First-principles data

At the DFT-HSE06 level, Al_La–V_O in hexagonal lanthanum oxide (P-3m1, no. 164) (charge +1, spin 1/2, on the O site with 6 La at a mean 2.73 Å, about Cs symmetry, nucleus: La with 7 O at 2.32 to 2.73 Å, 7.43 Å from the atom with the most spin, mean of 2 alike) shows a net spin on the atom (in its Voronoi cell) of 0.001 electrons. According to HISS, C_i near the Al2O3/4H-SiC(0001) interface (1.7 Å into the amorphous Al2O3 from interface 2, the C face, (000-1), of 4H-SiC against Al2O3, bonded to 1 Al + 2 O at charge 0, bonded to 2 Al + 1 O at charge -4, Fermi level at the VBM of 4H-SiC, against graphite) (remark: one site in one model; includes a wider rearrangement of the stack; not converged with the cell's size; not checked against measurements) has a formation energy (charge 0) of 2.49 eV. According to transition-state theory with Eckart tunneling on PBE0-D3(BJ)//ωB97X-D3(BJ), the gas-phase ligand exchange Co(CH2CHCH2)(CO)3 + TiCl4 → CoCl(CO)3 + Ti(CH2CHCH2)Cl3 (remark: not checked against measurements; needs a change of spin, so may be far slower; another path, which needs no crossing of spins, may set the rate) has a log10 of the rate constant in cm³ molecule⁻¹ s⁻¹ (100 °C, triplet path, high-pressure limit) of -25.3, a log10 of the rate constant in cm³ molecule⁻¹ s⁻¹ (200 °C, triplet path, high-pressure limit) of -22.7, a log10 of the rate constant in cm³ molecule⁻¹ s⁻¹ (300 °C, triplet path, high-pressure limit) of -21.0 and a log10 of the rate constant in cm³ molecule⁻¹ s⁻¹ (400 °C, triplet path, high-pressure limit) of -19.9. According to RPBE//rev-vdW-DF2, RuOF4* → RuOF3* + F* on Ru(0001) already carrying 23.6 × 10¹⁴ B adatoms/cm² (lateral cell area: 1.02 nm²) (remark: it may split as it lands; the layer has a lower arrangement that the search missed; the search may have missed a lower arrangement of the layer) has an activation barrier from the adsorbed reactant of 0.40 eV. According to DD-RSH-CAM, Fe on Ta's site in B-Ta2O5 (C2/c) (remark: a further charge may be stable; this method missed its lab check) has a highest stable charge of 1 e and a lowest stable charge of -3 e. At the DFT-r2SCAN level, an O atom (bonded to 1 Ga and 2 Zn; 3.98 Å from the defect) at interstitial H (charge +1; as a hydroxyl; nearest metals Zn at 2.4 Å, Ga at 2.4 Å, Zn at 2.5 Å, Zn at 2.7 Å and Ga at 2.9 Å) in amorphous gallium-zinc oxide (1:2 Ga:Zn) (remark: not checked against measurements; a learned potential made the glass; without the cell's charged background, about 0.2 eV higher per unit of positive charge; with the core hole its sign may differ) shows an initial-state O 1s binding-energy shift (relative to its element's mean in the defect-free film) of 0.01 eV and an initial-state O 1s binding-energy shift (relative to the same atom without the defect) of -0.09 eV. At the DFT-r2SCAN level, an O vacancy holding one H in amorphous In-Sn oxide (In:Sn = 5:1) (remark: a learned potential made the glass; not checked against measurements; in r2SCAN it would probably ionise first at most sites) shows a standard deviation over sites of the lowest single-hop barrier (charge +1, H moves among the metals) of 0.51 eV. At the DD-r²SCAN level, a Tc_Zr center in monoclinic zirconia (total spin moment of 0 μB in the +3 charge state and 1 μB in the +2 charge state) (remark: the host also self-traps holes; such values missed their lab check) shows a vertical photoionization energy (hole release from charge +3) of 1.82 eV. At the DFT-PBEsol level, Al/Al(111), single adatom at an A-type step with alternating Al and W edge atoms (remark: the same calculation in r2SCAN+rVV10 missed its lab check on barriers; the adatom is metastable, as it's lower once it enters or rearranges the surface; probably depends on the cell's size; the added element's arrangement is assumed) shows a hopping barrier along the step's foot of 0.752 eV, a barrier for descending the step by a hop, from its upper edge of 0.005 eV, a Ehrlich-Schwoebel barrier by a hop (descent saddle less terrace saddle) of -0.091 eV and a barrier for descending the step by exchange, from its upper edge of 0.005 eV. At the rev-vdW-DF2 level, an ordered monolayer of the phosphonic acid C11H26NO3P (R-PO(OH)2 → RPO3H* + ½ H2, R = 11-aminoundecyl) on bare Pt(111) (5 molecules per nm², 1 per cell) (remark: this kind of calculation missed its lab check; such changes were mostly too negative; includes a rearrangement of the surface) shows a change in work function on coating of -3.25 eV. According to LAK on r²SCAN geometries, a Ga atom (neighbours O at 1.88, 1.89, 1.93 and 2.16 Å; H at 1.61 Å; nearest metal In at 2.99 Å; 1.61 Å from the defect) at an O vacancy holding two H (charge 0; as two H on metals; the missing O was bonded to 3 Ga; nearest metals Ga at 1.9 Å, Ga at 2.3 Å, Ga at 2.7 Å, Ga at 3.0 Å and Ga at 3.3 Å) in amorphous indium-gallium oxide (1:2 In:Ga) (remark: such values missed their lab check; a learned potential made the glass; includes a lasting rearrangement of the glass) has a quadrupole coupling C_Q of ⁷¹Ga of -18.6 MHz and a field-gradient asymmetry η of 0.55. At the harmonic transition-state theory on r²SCAN+rVV10//rev-vdW-DF2 level, Al(CH3)2Cl* → Al(CH3)2* + Cl* on Br-precovered, Al-terminated Al3Ti(110) (8.6 Br/nm²) (lateral cell area: 1.4 nm²) (remark: the same calculation in rev-vdW-DF2 missed its lab check on clean surfaces' barriers; the surface itself rearranges; the layer rearranges into a lower form than its reference; the layer has a lower arrangement that the search missed; counts from the reactant's rearranged layer; the top may be too high, as its layer is in a higher form than the reactant's; may include a further rebuilding of the surface; may be too fast, as any rise to the separated fragments isn't counted) shows a log10 of the forward rate constant in s⁻¹ (200 °C) of -4.5, a log10 of the forward rate constant in s⁻¹ (300 °C) of -1.7 and a log10 of the forward rate constant in s⁻¹ (400 °C) of 0.2.